DFT results

Calculations on trigonal Cl$_6$LiPbPu (P$\bar{3}$1c) with r2SCAN+rVV10 yield a magnetic moment of 0.56 μB per atom.
Calculations on tetragonal Co$_3$Fe (I4/mmm) with r2SCAN meta-GGA yield a permittivity at 633 nm (ε1) of -7.7 and a permittivity at 633 nm (ε2) of 25.